At the DFT-r2SCAN level, ScMgRhSn [No. 216] shows a rate of change of the band gap with pressure of 17.8 meV/GPa, a calculated volume deformation potential of the band gap aV of -2.01 eV, a calculated change in the smallest direct energy gap per unit volumetric strain of -3.00 eV and a hydrostatic bulk modulus of 113 GPa. According to DFT-r2SCAN, WMo15 [Cmmm] has a bulk modulus of 276 GPa. According to DFT-r2SCAN, Ca2Pt3Al [R-3m] has a plasma energy of 4.04 eV, a r.m.s. Fermi speed of 5.52 ×10⁵ m/s, a product of electrical resistivity ρ and carrier mean free path λ of 17.7 ×10⁻¹⁶ Ω m², a minimum plasma frequency of 4.00 eV, an ωp,max of 4.10 eV and a best-axis ρλ of 16.6 ×10⁻¹⁶ Ω m². At the DFT-r2SCAN level, CaAuZn2Al [No. 44] shows a nearest-neighbour Zn–Zn distance of 2.53 Å, a closest Au–Zn contact distance of 2.56 Å, a closest Au–Al contact distance of 2.58 Å and a closest Ca–Au contact distance of 3.20 Å. At the r2SCAN+rVV10 level, C16H15N3O4 [No. 2] shows a mean net atomic charge of C from Bader analysis of 0.24 e, a mean net atomic charge of H from Bader analysis of 0.13 e, a mean net atomic charge of O from Bader analysis of -0.88 e and a mean net atomic charge of N from Bader analysis of -0.78 e. According to DFT-r2SCAN, Hf4CAs2N [No. 164] has a plasma energy of 3.96 eV, a r.m.s. Fermi speed of 5.44 ×10⁵ m/s, a product of electrical resistivity ρ and carrier mean free path λ of 17.5 ×10⁻¹⁶ Ω m², a minimum plasma frequency of 2.73 eV, an ωp,max of 4.45 eV and a best-axis ρλ of 14.3 ×10⁻¹⁶ Ω m². According to DFT-r2SCAN, PrSc(BO3)2 [R-3] has a closest B–O contact distance of 1.38 Å, a closest Sc–O contact distance of 2.11 Å and a closest Pr–O contact distance of 2.44 Å. At the DFT-r2SCAN level, TaV6Al [No. 38] shows a calculated band gap with SOC of 0.00 eV. At the DFT-HSE06 level, SrVO3 [No. 63] shows a calculated minimum direct band gap of 3.61 eV. According to DFT-r2SCAN, TiCrRh6 [P4/mmm] has a nearest-neighbour Rh–Rh distance of 2.66 Å, a closest Cr–Rh contact distance of 2.68 Å and a closest Ti–Rh contact distance of 2.69 Å. At the DFT-r2SCAN level, LuPuSe2 [R-3m] shows a net spin moment of 1.47 μB per atom. According to r2SCAN+U, FeSc2VO6 [No. 1] has a closest V–O contact distance of 1.80 Å, a closest Fe–O contact distance of 2.00 Å and a closest Sc–O contact distance of 2.03 Å. According to DFT-r2SCAN, NbPdPt [No. 47] has a σ_abs/V for a small spherical nanoparticle in water at λ = 400–700 nm of 10 μm²/μm³ and a σ_abs/V for a small spherical nanoparticle in water at λ = 700–1350 nm of 4.4 μm²/μm³. According to r2SCAN+rVV10, Lu2GeI2 [R-3m] has a number of 5d electrons per lutetium atom in filled states of 2.0, a number of 4f electrons per lutetium atom in filled states of 14, a VBM-referenced center of mass of the occupied Lu 4f partial DOS of -5.09 eV, a number of 4s electrons per germanium atom in filled states of 1.3, a VBM-referenced center of mass of the occupied Ge 4s partial DOS of -8.02 eV and a number of 4p electrons per germanium atom in filled states of 3.4. At the r2SCAN+rVV10 level, Hg3SiSe2F6 [No. 164] shows a mean net atomic charge of Hg from Bader analysis of 0.64 e, a mean net atomic charge of Si from Bader analysis of 3.41 e, a mean net atomic charge of Se from Bader analysis of -0.06 e and a mean net atomic charge of F from Bader analysis of -0.87 e. According to r2SCAN+rVV10, Tl4N2Br5 [No. 12] has a formation enthalpy of -0.67 eV/atom.